Calculated properties

Compound & Symmetry & System & Functional & Remark & Result \\
\hline
NaKTe & Pnma & Te vacancy, in the growth that favours it most & r2SCAN+rVV10 with HSE06 band edges & further charges may be stable & energy of defect formation with the Fermi level at the gap centre 0.11 eV \\
SrAs2O6 & P-31m & F on the O site & r2SCAN with HSE06 band edges & further charges may be stable & ZPL (h⁺ capture at q = -1) 4.39 eV; dFC (hole capture, initial charge state -1) 1.52 eV; mean phonon energy Eph for capture of a hole by the -1 charge state 58 meV; lower bound to the Huang-Rhys S factor for hole capture at a centre in charge state -1 26.2; classical barrier height Eb for nonradiative h⁺ capture at q = -1 1.36 eV; PL peak position for radiative hole capture by the -1 charge state 2.87 eV \\
In2RhLi & Fm-3m & (111)-oriented surface, top layer Li, then In and, on the other side, top layer In, then Rh & r²SCAN & - & average surface energy of the two slab faces 0.93 J m⁻²; azimuthally averaged mean surface stress (tensile > 0) 1.7 N/m \\
3R-MoTe2 & - & Mo self-interstitial, in the growth that favours it most & r2SCAN+rVV10 with HSE06 band edges & further charges may be stable & E_form at the VBM (q = +4) 2.81 eV; E_form at the VBM (q = +3) 2.54 eV; E_form at the VBM (q = +2) 2.49 eV; E_form at the VBM (q = +1) 2.86 eV; E_form at the VBM (q = 0) 4.04 eV \\